Computed values

methylated a-SiO₂ representing SiOCH, with surface densities of 2.8 nm⁻² for Si-CH₃ and 1.4 nm⁻² for OH, reaction OH* + Hacac → acac* + H2O (Hacac = acetylacetone (enol)), 1.45 nm² of surface per supercell | ωB97M-V//r2SCAN+rVV10 (remark: r2SCAN+rVV10 missed its lab check on barriers; a higher saddle may lie on the way; a lower path may exist; one patch of a glass that a learned potential made; the slab may have a lower form) | activation barrier (from the adsorbed state) 1.27 eV | transition-state energy (relative to the separated reactants) 0.39 eV
bare amorphous HfO2, etch step *Hf + *OH + HCl(g) → *Hf-Cl + H2O(g) (HCl turning OH into H2O; once the site has reacted with 1 HCl), 1.19 nm² cell | RPBE//r2SCAN+rVV10 (remark: not checked against measurements; a barrierless path may exist; one patch of a glass that a learned potential made) | activation barrier (from the adsorbed state) 0.22 eV | transition-state energy (relative to the separated reactants) 0.36 eV | reverse barrier (from the adsorbed products) 0.21 eV | overall barrier (largest rise from any state to a later one, desorption included) 0.36 eV
H-covered diamond(001)-2×1, reaction H(g) + H* → H2(g) (abstraction by a radical) at a surface C atom, 1.01 nm² cell | ωB97M-V//r2SCAN+rVV10 with a CCSD(T) cluster correction (remark: r2SCAN+rVV10 missed its lab check on barriers) | activation barrier (from the adsorbed state) 0.38 eV | transition-state energy (relative to the separated reactants) 0.42 eV | reverse barrier (from the adsorbed products) 0.39 eV | overall barrier (largest rise from any state to a later one, desorption included) 0.42 eV
Si(100)-2×1 with the dangling bond of every dimer atom saturated by one F, etch step (*Si)2CF2 + HF(g) → (*Si)CHF2 + *SiF (HF breaking the C-Si back bond; once the site has reacted with 1 F2; C in place of the reacting Si atom), simulation box with 1.18 nm² in-plane area | HSE06-D3(BJ)//r2SCAN+rVV10 with a CCSD(T) cluster correction (remark: r2SCAN+rVV10 missed its lab check on barriers) | activation barrier (from the adsorbed state) 2.40 eV | transition-state energy (relative to the separated reactants) 2.17 eV | reverse barrier 3.35 eV | overall barrier (largest rise from any state to a later one) 2.40 eV
clean (110) facet of W, reaction Mo(C6H6)2 → Mo(C6H6)* + C6H6* at a full inhibitor layer of acetic acid (bound by AcOH → C2H3O2* + ½ H2; 7.4 per nm²), less one molecule per cell,, 1.48 nm² of surface per supercell | rev-vdW-DF2//r2SCAN+rVV10 (remark: not checked against measurements; a lower path may exist; a surface atom is drawn up, over an unknown barrier; from a constrained structure, not a true saddle; the inhibitors move aside, over an unknown barrier) | activation barrier (from the adsorbed state) 8.77 eV
clean strained-Si (001) surface (2×1, −3.0% in-plane strain), reaction S (adatom) + Si (top layer) → S (top layer) + Si (adatom) (an adatom's exchange into the top layer), slab model with a 2.22 nm² lateral cell | rev-vdW-DF2//r2SCAN+rVV10 (remark: not checked against measurements) | activation barrier 1.32 eV | reverse barrier 0.81 eV | overall barrier (largest rise from any state to a later one) 1.41 eV
Ge(111), with one H on each top Ge atom, etch step (*Ge)3GeH + NH3(g) → (*Ge)2GeH(NH2) + *GeH (NH3 breaking the Ge-Ge back bond), 1.25 nm² cell | rev-vdW-DF2//r2SCAN+rVV10 (remark: r2SCAN+rVV10 missed its lab check on barriers) | activation barrier (from the adsorbed state) 2.04 eV | transition-state energy (relative to the separated reactants) 1.90 eV | reverse barrier 0.70 eV | overall barrier (largest rise from any state to a later one) 2.04 eV
amorphous Si3N4 with 4.3 NH2 and 4.3 NH per nm², etch step (*N)2(*NH)Si(NH2) + HF(g) → (*N)2SiF(NH2)···*NH2 (HF adding across the Si-N back bond (to *NH)), at the Si that starts bonded to N at 1.71, N at 1.71, N at 1.81 and N at 1.85 Å, 1.16 nm² cell | r2SCAN+rVV10 (remark: this method missed its lab check on barriers; a lower path may exist; its edge-sharing tetrahedra may be unusually reactive; one patch of a glass that a learned potential made; one site of one small amorphous model; the surface is metastable, as it has a lower form) | activation barrier (from the adsorbed state) 1.67 eV | transition-state energy (relative to the separated reactants) 0.73 eV